{"formula": "AlN(0001) with 0.75 ML OH and 0.25 ML H2O on the top-layer Al sites", "case": "etch step *Al + *OH + HF(g) + NH3(g) → *Al-F + H2O(g) + NH3(g) (HF turning OH into H2O, with NH3 as the proton's relay), in-plane cell area of 1.00 nm²", "xc": "r2SCAN+rVV10", "remark": "not checked against measurements; a barrierless path may exist; a better way to the gas may need less; a higher saddle may lie on the way; other bonds change too; the polar slab has an unscreened field; the saddle covers only a later part of the step; the surface is metastable, as it has a lower form", "overall barrier height (greatest energy of any state above any preceding one, desorption steps included) [eV]": 1.49}
{"formula": "corundum (aluminum(III) oxide)", "case": "Y(Al)", "xc": "DFT-HSE06", "highest stable defect charge state [e]": 1, "lowest charge state that is stable [e]": 0.00}
{"formula": "the gas-phase protolysis SiH3CH3 + HCl → SiH3Cl + CH4", "xc": "PBE0-D3(BJ)//ωB97X-D3(BJ)", "remark": "the same calculation in ωB97M-V missed its lab check on activation energies", "activation enthalpy ΔH‡ at 298 K for the singlet pathway from isolated reactants [kJ mol⁻¹]": 150.6}
{"formula": "the gas-phase dissociative ionization e⁻ + RhF(OH) → Rh(OH)⁺ + F + 2 e⁻", "xc": "PBE0-D3(BJ)//ωB97X-D3(BJ)", "remark": "not checked against measurements; a ground state's spin is unsure", "thermochemical threshold at 0 K [eV]": 12.63}
{"formula": "diamond (carbon)", "case": "Ce(C), zero net charge", "xc": "PBEsol (partly with r2SCAN force constants) + T-matrix and Boltzmann transport", "remark": "the same calculation in r2SCAN missed its lab check; rough, as it's largely extrapolated to long waves; from a small supercell, whose images affect the defect strongly", "κL at room temperature with 1 × 10²¹ defects/cm³ [W m-1 K-1]": 69.7}
{"formula": "hcp cobalt metal", "sg": "P63/mmc", "case": "Y(Co)", "xc": "RPBE", "on-site magnetic moment of the solute [μB]": -0.3, "ΔM_tot (defective minus pristine cell) [μB]": -3.9}
{"formula": "the gas-phase dissociative ionization e⁻ + TiCl2Br2 → TiClBr2⁺ + Cl + 2 e⁻", "xc": "CCSD(T)//ωB97X-D3(BJ)", "remark": "not checked against measurements; some of this molecule's thresholds have a large triples correction", "thermochemical threshold at 0 K [eV]": 12.60}
{"formula": "m-hafnium(IV) oxide", "case": "In(Hf)-V(O) associate, O site, CN = 3 (Hf), d_avg = 2.08 Å, M = 1 μB (q = 0), 0 μB (q = -1)", "xc": "DD-r2SCAN", "remark": "one charge is never the lowest (negative U); one vibration describes it poorly; such barriers missed their lab check, and real ones can be far lower", "Eb,n (classical, CC diagram, q = 0 before capture) [eV]": 0.52, "Eb (Marcus), electron capture, q = 0 [eV]": 0.24}
{"formula": "Al,Ga-codoped t-ZrO2 (P42/nmc) with 3.12% Al and 3.12% Ga on the cation sublattice and 1.56% of O sites vacant for charge compensation", "case": "σ = 0, single SQS configuration, Zr30AlGaO63", "xc": "DFT (LDA)", "remark": "the same calculation in r2SCAN+rVV10 missed its lab check", "ΔE relative to the polar Pca2_1 phase [meV per formula unit]": -20.0}
{"formula": "an isolated pair of neutral V and Tc atoms", "case": "lowest electronic state found, positive if the Tc end is positive", "xc": "scalar-relativistic r2SCAN", "electric dipole moment at an internuclear distance of 0.6 Å [D]": -1.26, "electric dipole moment at an internuclear distance of 0.7 Å [D]": -1.76, "electric dipole moment at an internuclear distance of 0.8 Å [D]": -1.71, "electric dipole moment at an internuclear distance of 0.9 Å [D]": -2.03, "electric dipole moment at an internuclear distance of 1 Å [D]": -2.20, "electric dipole moment at an internuclear distance of 1.1 Å [D]": -2.06}
{"formula": "dissociative electron attachment to gas-phase GeBrI3 yielding I⁻ and GeBrI2", "xc": "PBE0-D3(BJ)//ωB97X-D3(BJ)", "remark": "not checked against measurements", "thermochemical threshold at 0 K [eV]": -0.65}
{"formula": "Si(OEt)4 adsorbed on Si(111), with one CH3 on each top Si atom", "case": "adsorbed without dissociation, 0.87/nm²", "xc": "ωB97M-V//r2SCAN+rVV10", "remark": "not checked against measurements", "adsorbate binding energy Eb (more negative = stronger binding) [eV]": -0.68}
{"formula": "gas-phase reaction Ti(MeCp)(OtBu)3 → Ti(MeCp)(OtBu)2 + OtBu", "xc": "a collision-limit estimate on r2SCAN-D4//PBE0-D3(BJ)", "remark": "not checked against measurements", "log10 of an upper bound on the high-pressure rate constant in s⁻¹ at 200 °C": -19.2, "log10 of an upper bound on the high-pressure rate constant in s⁻¹ at 300 °C": -12.1, "log10 of an upper bound on the high-pressure rate constant in s⁻¹ at 400 °C": -7.2}
{"formula": "Ti segregant at the coincidence interface between Ir(111) and β-Si3N4(0001)", "case": "one impurity atom per 1.60 nm², near-coincidence match of 25:3 surface cells, in-plane rotation 30°, misfit accommodated by straining Si3N4 3.2% and 3.2%", "xc": "RPBE", "remark": "the same calculation in r2SCAN missed its lab check; an idealized interface, with no sites tried inside the Si3N4; includes a transfer of charge that parted faces wouldn't have", "change in Griffith work of interfacial separation per solute atom (Rice-Wang, negative if embrittling), solute on the Si3N4 fracture surface [eV]": 2.40}
{"formula": "B occupying Si sites at the (211) twin boundary of C11b WSi2", "case": "substitutional at a Si site 1.2 Å from the GB plane, one solute per 0.85 nm²", "xc": "DFT-r2SCAN", "remark": "not checked against measurements", "segregation energy E_seg (zero: solute substituting in bulk WSi2, negative: bound) [eV]": -0.43}
{"formula": "the reaction MoH2Cp2* → MoH2(Cp)* + (Cp)* on Mo(110) precovered with 4.6 NH per nm²", "case": "1.75 nm² cell", "xc": "r2SCAN+rVV10//rev-vdW-DF2", "remark": "the same calculation in rev-vdW-DF2 missed its lab check on clean surfaces' barriers", "activation energy from the adsorbed reactant [eV]": 0.30, "transition-state energy referenced to the vapor-phase reactant [eV]": -3.90}
{"formula": "one Y atom on unsupported 1H-MoS2 monolayer with three S columns removed around a single ring", "xc": "r2SCAN+rVV10", "remark": "this method missed its lab check", "binding energy at the most stable site, relative to the free atom (positive = bound) [eV]": 6.67, "energy at the top of the pass-through barrier, relative to the atom far from the sheet [eV]": -3.44, "energy at the most stable site relative to bulk Y [eV]": -2.34, "ΔETS for passing through the sheet (ref. bulk Y) [eV]": 0.90, "most favorable site energy, adatom on the perfect sheet as reference [eV]": -4.03, "energy at the through-sheet saddle point with respect to an adatom on the defect-free sheet [eV]": -0.80}
{"formula": "wurtzite GaN(0001) capacitor with Hf(0001) electrodes under short-circuit boundary conditions", "case": "8 cation planes thick, hcp Hf strained to fit the film, single domain", "xc": "PBEsol on r2SCAN+rVV10 geometries", "remark": "the same calculation in r2SCAN+rVV10 missed its lab check; an interface reacted; a band edge may be pinned at the Fermi level; includes any change in the interface's bonding", "electron barrier change ΔΦn upon polarization switching (away from the electrode minus toward it) [eV]": -1.14}
{"formula": "AlH2(dmap) adsorbed on Cu(111)", "case": "dmap: 1-dimethylamino-2-propoxide", "xc": "optB88-vdW//rev-vdW-DF2", "remark": "the same calculation in rev-vdW-DF2 missed its lab check; some starts fell apart, so it may be short-lived", "adsorption energy ΔE_ads (exothermic negative) [eV]": -1.62, "E_f [Al(s)/CH4(g)/H2O(g)/NH3(g)/H2(g) references] [eV]": 1.84}
{"formula": "the aqueous equilibrium [Ag(NH3)3]⁺ + NH3 ⇌ [Ag(NH3)4]⁺", "xc": "r2SCAN-D4/SMD//B3LYP-D4 with 12 explicit outer waters", "remark": "the same calculation in ωB97M-V/SMD missed its lab check; the method's mean absolute error on like measurements is 1.9 log units; a species often fell apart among outer waters", "binding constant expressed as log10 K at 25 °C": -1.5}
{"formula": "amorphous SiO2 of ordinary density, built by bond switching", "case": "reaction Si-O + HF → Si-F + H-O of one molecule with one Si-O bond, at one 1.62 Å bond picked as typical, with the attacked Si bonded to 4 O, and the leaving O to 2 Si at an angle of 157° to the bond", "xc": "rev-vdW-DF2 on r2SCAN+rVV10 geometries", "remark": "not checked against measurements; the glass is a bond-switching model", "energy of the unreacted molecule adjacent to the bond vs. the isolated molecule and guest-free glass [eV]": -0.25}
{"formula": "ferroelectric Pca21-phase HfO2 with uncompensated V_O (1.56% of O sites)", "case": "Hf32O63 cell at zero stress, coherent polarization reversal along the Pbcm pathway, O ions moving across the cation planes", "xc": "DFT-r2SCAN", "remark": "the same calculation in r2SCAN+rVV10 missed its lab check; real films switch at far lower fields", "intrinsic Ec from the steepest slope of the path (forward) [MV/cm]": 18.1, "Ec,int from the path's maximum slope, backward direction [MV/cm]": 18.1}
{"formula": "Ru (0001), bare", "case": "reaction RuCpEt(CO)2 → C9H9O2Ru* + H* (by C-H scission; RuCpEt(CO)2 = dicarbonyl(cyclopentadienyl)(ethyl)ruthenium) at a full inhibitor layer of butanethiol (bound by BuSH → C4H9S* + ½ H2; 5.7 per nm²), 1.57 nm² slab cell, gas phase at 10 Pa", "xc": "transition-state theory on r2SCAN+rVV10", "remark": "not checked against measurements; from a constrained structure, not a true saddle; the final products' energy is unknown; the inhibitors move aside, over an unknown barrier; with estimated vibrations", "log10 of the net rate per site in s⁻¹ at 150 °C, ignoring competing reactions": -57.7, "log10 of the net rate per site in s⁻¹ at 250 °C, ignoring competing reactions": -47.3, "log10 of the net rate per site in s⁻¹ at 350 °C, ignoring competing reactions": -40.2}
{"formula": "gas-phase dissociative electron attachment e⁻ + MoCl(OMe) → MoCl⁻ + OCH3", "xc": "r2SCAN-D4//ωB97X-D3(BJ)", "remark": "not checked against measurements; a ground state's spin is unsure", "thermochemical threshold at 0 K [eV]": 2.28}